A P(Si)-H(i) pair in sinoite (disilicon dinitride oxide) was studied in r²SCAN (remark: some electrons of P_Si–H_i(-4) may be the host's own; P_Si–H_i(-4) may not be converged; the host may rearrange around P_Si–H_i(-4)), where its charge-state transition level (4−/2−) referenced to the VBM equals 5.57 eV.
Interstitial Sc in YScSe3 (C2/m) (in the growth that favours it most) was studied in r²SCAN+rVV10 with HSE06 band edges (remark: further charges may be stable), where its defect formation energy at mid-gap equals -1.38 eV.
Within r²SCAN, the C15b ZrCu5(1 1 0) surface (top layer half a plane of Cu, then ZrCu3) is found to have an average surface stress (f_xx + f_yy)/2 (positive in tension) of 2.1 N/m.
the La5Cu4As4O4Cl2(0 0 1) surface (I4/mmm) (top layer Cl, then La) was studied in r²SCAN, where its specific surface energy equals 0.23 J/m².
The (110) surface of Mo3Co2N (P4132) (ending in 2 Co (out of Co2N) over 2 Co) was studied in r²SCAN, where its WF equals 4.36 eV.
A V(Sn) center in BeSnAsP (I212121) was studied in r²SCAN with HSE06 band edges, where its N_unpaired (q = +1) equals 1 and its N_unpaired (q = 0) equals 0.00.
Within r²SCAN, the (0 1 0) facet of chromium tin oxide (CrSnO4) (P21/c) (top layer O, then O and CrSn, from the bulk band edges) is found to have an E_vac − E_VBM of 6.43 eV.
Within r²SCAN+rVV10, the Ca6Se5S(1 0 -1) surface (C2/m) (top layer Ca6Se5S, then Ca6Se5S, from the bulk band edges) is found to have an E_vac − E_VBM of 4.96 eV.
Within r²SCAN, SrCuTeF (P4/nmm) is found to have a distance to the convex hull of 11 meV atom⁻¹, an energy of cohesion of 4.33 eV atom⁻¹, a crystal density of 5.98 g/cm³ and a formation energy E_f calculated with spin–orbit coupling (SOC) of -2.111 eV atom⁻¹.
A small electron polaron in PtTeSe4 (C2/m) was studied in r²SCAN+rVV10 (remark: no self-trapped carrier was found), where its polaron binding energy equals 0.00 eV.
A random alloy of CrNbGaC (P63/mmc) was studied in r²SCAN, where its enthalpy of formation equals -0.31 eV atom⁻¹.
Within r²SCAN, a v(B)^{0} center in AlB2-type vanadium diboride (P6/mmm) (B-rich limit) is found to have a ΔE_f of 0.76 eV.
A Fe(Zn) center in ordered Cd0.125Zn0.875Se (F-43m) (24g site at (0.0, 0.25, 0.25)) was studied in r²SCAN with HSE06 band edges, where its charge-state transition level (0/+) referenced to the VBM equals 0.74 eV and its charge-state transition level (0/+) under the CBM equals 1.47 eV.
The (11-20) surface of CaRh3B2 (P6/mmm) (ending in 2 Rh over CaRhB2) was studied in r²SCAN, where its WF equals 3.94 eV.
The (001) surface of Cr3B4 (Immm) (ending in Cr over B) was studied in r²SCAN, where its specific surface energy equals 2.53 J/m².
Within r²SCAN+rVV10, a random mixed crystal of AgInS0.5Te1.5 (I-42d) is found to have an enthalpy of formation of -0.37 eV atom⁻¹.